Simulation summary

According to r2SCAN, neutral copper on the aluminum site in Ag2CuAl2 [Immm] (supercell size: 35 atoms) has a density of states within about 0.4 eV of the Fermi level of 0.288 states/eV per atom. According to LAK, HfZrTaVTe8 [P2/m] (remark: doubtful: it includes the strain energy of another functional's geometry) has a formation energy of -0.52 eV/atom. According to PBEsol, the (110) surface of HfTiN2 [P4/mmm] (6.6 Å film) has a work function of 2.50 eV. At the PBE+D3(BJ) level, a 2D slab of 6H-cadmium diiodide [P-3m1] (2-layer stack) shows an ionization energy of 6.26 eV.